180° ferroelectric domain wall lying in the (101̄0) plane of wurtzite Al₀.₁₆₇Ga₀.₈₃₃N, IDB* zigzag inversion boundary, a single random decoration of 216 lattice sites by r²SCAN+rVV10 (remark: not checked against measurements) → γDW 333 mJ/m², mean areal energy barrier for flat-wall motion over one step 559 mJ/m²
the reaction HF* → F* + H* on Co/Si-terminated CoSi(100) by rev-vdW-DF2 (remark: this method missed its lab check) → activation energy from the adsorbed reactant 0.46 eV, transition-state energy referenced to the vapour-phase reactant 0.19 eV
Ir(111) with one fcc-bound O atom per four top-layer Ir atoms (2×2 periodicity), I atom (in HISi; bonded to Si, and to Ir of the surface) of reacted SiH2I2 (split into HISi (on Ir and O), OH (with O from the slab, with no bond to the surface) and I (on Ir)), surface concentration Γ = 0.98 nm⁻² by PBEsol ΔSCF on r²SCAN+rVV10 geometries (remark: not checked against measurements; other products may be lower) → chemical shift of the iodine 3d5/2 binding energy relative to iodine bonded to silicon in SiH₂I₂ vapour, corrected by adding the work function of the adsorbate-free surface -1.48 eV
Ti₃B₄ (No. 71) by PBEsol + Boltzmann transport (remark: the same calculation in r2SCAN missed its lab check) → phonon-limited electrical resistivity along a at 673 K 23.6 μΩ-cm, ρph along the b axis at 673 K 47.2 μΩ-cm, c-axis phonon-limited resistivity at 673 K 52.0 μΩ-cm, average electrical resistivity over crystal directions at 673 K, phonon scattering only 36.3 μΩ-cm
gaseous WCl3Br2⁻, triplet, anion of: dibromotrichlorotungsten by ωB97X-D3(BJ) → q_Hirshfeld(W) 0.32 e, Hirshfeld charge q(Cl) per atom -0.20 e, Hirshfeld charge q(Br) per atom -0.36 e, Hirshfeld spin population on the W atom 1.58, Hirshfeld atomic spin population of each Cl 0.07, Hirshfeld atomic spin population of each Br 0.12
isolated P⁰–Br⁰ atom pair, b = 0 trajectory on the lowest electronic state found, as a function of relative translational energy by scalar-relativistic ωB97M-V (remark: not checked against measurements) → distance of closest approach at 1 eV 1.695 Å, distance of closest approach at 3 eV 1.626 Å, distance of closest approach at 10 eV 1.477 Å, distance of closest approach at 30 eV 1.276 Å, distance of closest approach at 100 eV 1.000 Å, distance of closest approach at 300 eV 0.735 Å
the reaction Co(CO)4* → Co(CO)3* + CO* on Co(0001) by harmonic transition-state theory on RPBE//rev-vdW-DF2 (remark: a ligand is bound by another atom than usual; it probably has a faster way to split; further bonds break past the saddle) → 200 °C forward rate constant, log10(k/s⁻¹) 12.6, 300 °C forward rate constant, log10(k/s⁻¹) 12.8, 400 °C forward rate constant, log10(k/s⁻¹) 12.9, lg(k_rev/s⁻¹) at 300 °C, site-normalised, unit coverages 7.4
Mo substituting for Si at the coincidence interface of tetragonal MoSi2(110) with bcc Ta(110), antisite coverage of one per 1.06 nm², surface unit cells matched 3:7, relative rotation 24.7°, 1.4% and -3.1% strain on Ta by RPBE (remark: the same calculation in r2SCAN missed its lab check; an idealized interface, with no sites tried inside the Ta; the conductor would break within itself first) → ΔW_sep per antisite (Rice–Wang, antisite on the Ta fracture surface, negative if embrittling) 0.69 eV
non-crystalline SiO₂ with 4.1 surface OH groups per square nanometer, full inhibitor layer of benzaldehyde (bound by benzaldehyde + H* → C7H7O*), 1.45 nm² supercell, coverage of 3.4 molecules/nm² by ωB97M-V//r²SCAN+rVV10 (remark: r2SCAN+rVV10 missed its lab check on layers' densities and losses; one patch of a glass that a learned potential made; the slab has a lower form; this layer may not form) → average reaction energy per molecule -0.72 eV, reaction energy of putting back the most weakly held molecule -0.64 eV
gas-phase reaction Ru(C4H6)(CO)3 → Ru(C4H6)(CO)2 + CO, C4H6: butadiene by CCSD(T)//PBE0-D3(BJ) → bond dissociation enthalpy at 298 K 163.7 kJ mol⁻¹
bare W(110), tetrakis(ethylmethylamido)hafnium adsorbed on a full inhibitor layer of aniline (bound by aniline → C6H6N* + ½ H2; 2.0 per nm²), 1.48 nm² cell by transition-state theory on r²SCAN+rVV10 (remark: not checked against measurements; with estimated vibrations) → activation energy for molecular desorption from the Arrhenius equation at 250 °C 1.06 eV, log₁₀ of the Arrhenius prefactor for desorption of the intact molecule, in s⁻¹, at 250 °C 20.4, common logarithm of k_des in s⁻¹ for the molecularly adsorbed species leaving intact at 150 °C 7.8, common logarithm of k_des in s⁻¹ for the molecularly adsorbed species leaving intact at 250 °C 10.3, common logarithm of k_des in s⁻¹ for the molecularly adsorbed species leaving intact at 350 °C 11.9
a-InGaZnO₄ (low density, 5.24 g/cc), interstitial H (charge 0; as H on metal; nearest metals Zn at 1.8 Å, Ga at 3.1 Å, Zn at 3.2 Å, In at 3.2 Å and In at 3.3 Å) by HSE06 on r²SCAN geometries (remark: not checked against measurements; a learned potential made the glass; this form is never the stable one in HSE06) → standard deviation of the full EPR spectrum due to In, Ga and H hyperfine splittings 20.2 mT, residual In, Ga and H hyperfine-induced ESR width without the dominant nucleus (SD of the full spectrum about its centre) 3.8 mT, spin PR (fraction of the ~170-atom supercell) 0.022
amorphous Si3N4 with 4.3 NH2 and 4.3 NH per nm², reaction [C4H10O3Si]H* + Ru(EtCp)2 → [C4H10O3Si]Ru(EtCp)* + EtCpH (Ru(EtCp)2 = bis(ethylcyclopentadienyl)ruthenium) at a full inhibitor layer of butyltrihydroxysilane (bound by Si(nBu)(OH)3 + NH2* → SiC4H11O3* + NH3; 3.4 per nm²), less one molecule per cell,, 1.16 nm² cell by HSE06-D3(BJ)//r²SCAN+rVV10 (remark: not checked against measurements; its edge-sharing tetrahedra may be unusually reactive; one patch of a glass that a learned potential made; the reference layer relaxed to a lower form; the slab has a lower form) → saddle-point energy relative to the isolated reactants 1.29 eV, ΔE‡ (from the adsorbed state) 2.58 eV, energy of the adsorbed products relative to the separated reactants 0.38 eV, overall reaction energy, separated reactants to separated products 2.07 eV
Be-doped rock-salt MgO (3 Be replacing Mg in 16 formula units), fully optimized lattice, most stable atomic arrangement found by r²SCAN+rVV10 (remark: not checked against measurements) → formation energy from 0.812 MgO (rock salt) + 0.188 BeO (wurtzite) 231.2 meV per formula unit
an N vacancy near the interface of Al2O3 on GaN(0001), 6.1 Å into the GaN from interface 2, the N face, (000-1), of GaN against Al2O3, at a site bonded to 4 Ga by HSE06 hybrid DFT (remark: one site in one model; this method missed its lab check) → vertical transition level relative to the valence band maximum of GaN, q = 0 → -1 3.83 eV, relaxation energy after the vertical transition from charge 0 to -1 0.71 eV, vertical transition level relative to the valence band maximum of GaN, q = -1 → 0 2.35 eV, relaxation energy after the vertical transition from charge -1 to 0 0.77 eV, ΔQ = (Σ mi ΔR_i²)^½ between charge states 0 and -1 2.9 amu^½ Å
the reaction Mo(NH2)I3* → MoI3* + NH2* on Mo/N-terminated β-Mo2N(001) by harmonic transition-state theory on rev-vdW-DF2 (remark: this method missed its lab check on barriers; the program warned about an electronic state; close to its periodic image, so may depend on the cell's size; further bonds break past the saddle) → 200 °C forward rate constant, log10(k/s⁻¹) 0.5, 300 °C forward rate constant, log10(k/s⁻¹) 2.7, 400 °C forward rate constant, log10(k/s⁻¹) 4.3
gaseous NiMe2, name: dimethylnickel by B2GP-PLYP-D3(BJ)//ωB97X-D3(BJ) (remark: a ground state's spin is unsure) → Eel(S = 0) − Eel(S = 1) -0.52 eV
hydroxylated α-Al2O3(0001), with 15.3 bridging OH per nm², after adsorbing 2.9 HCl per nm², reaction HCl(g) → HCl(surface, split or whole), 1.37 nm² cell by RPBE//r²SCAN+rVV10 (remark: not checked against measurements) → mean reaction energy between zero coverage and this coverage -0.31 eV, avg. reaction energy, initial coverage 1.5 nm⁻², final coverage as stated -0.20 eV
gas-phase oxidative addition IrCp + SiH2Cl2 → IrH(SiHCl2)Cp by PBE0-D3(BJ)//ωB97X-D3(BJ) (remark: the same calculation in ωB97M-V missed its lab check on transition metals' reaction enthalpies; strong spin-orbit coupling is left out) → ΔH_rxn at 298 K -362.0 kJ mol⁻¹
anatase TiO2 with 2 In for Ti and 1 O vacancy in 24 formula units, lowest arrangement found, stress-free, space group Pmm2, the ideal anatase cell's axes a ≤ b by DFT (PBEsol) (remark: not checked against measurements) → lattice constant a 3.766 Å, b-axis length 3.792 Å, lattice parameter c 9.785 Å, cell volume per formula unit 34.94 Å^3
4H-silicon carbide (No. 186), Ag dopant on a Si site, 4H polytype, neutral defect on the hexagonal Si site with 3 unpaired electrons, orientational average by r²SCAN + T-matrix and Boltzmann transport (remark: this method missed its lab check; leaves out scattering by the defect's spin or reorientation) → lattice thermal conductivity (LTC) with 1 × 10^17 defects/cm^3 at T = 300 K 424 W/mK, lattice thermal conductivity at 300 K for a defect concentration of 1 × 10¹⁸ cm⁻³ 396 W/mK, phonon thermal conductivity at 300 K and a defect density of 1 × 10¹⁹ cm⁻³ 313 W/mK, lattice thermal conductivity at 300 K for a defect concentration of 1 × 10²⁰ cm⁻³ 159 W/mK
non-crystalline Ta₂O₅ with 4.7 surface OH groups per square nanometer, reaction O-H* + Hf(NMe2)4 → O-Hf(NMe2)3* + HNMe2 (Hf(NMe2)4 = tetrakis(dimethylamido)hafnium) at a full inhibitor layer of acetic acid (bound by AcOH + OH* → C2H3O2* + H2O; 3.9 per nm²), less one molecule per cell,, A = 1.27 nm² per cell by optB88-vdW//r²SCAN+rVV10 (remark: not checked against measurements; one patch of a glass that a learned potential made; the slab has a lower form) → energy of the adsorbed products relative to the separated reactants -2.55 eV
platinum (No. 225), Bi on Pt's site at the coherent twin boundary on (111) by r2SCAN meta-GGA (remark: not checked against measurements) → segregation energy at the site closest to the fault plane (negative = bound) -0.172 eV
dissociative electron attachment to gas-phase HfCl₂Br yielding Cl⁻ and HfClBr by ωB97M-V//ωB97X-D3(BJ) (remark: not checked against measurements; spin-contaminated) → minimum energy thermochemically required for the reaction at 0 K 1.46 eV